Q: What does HSE06+D3(BJ) give for C₆H₄ClN₃ in P-1 (at 1 GPa) (remark: doubtful)?
A: The hole conductivity effective mass (directional harmonic mean) is 3.311 m_0.

Q: What does PET-OMat-S (machine-learned potential) give for Ta2CrCo in P4/mmm?
A: The C44 is 60.54 GPa, the ν_VRH is 0.346, the vL (polycrystal) is 4.773 km s⁻¹, the vt (polycrystal) is 2.316 km s⁻¹ and the Debye temperature derived from elastic moduli is 317.4 K.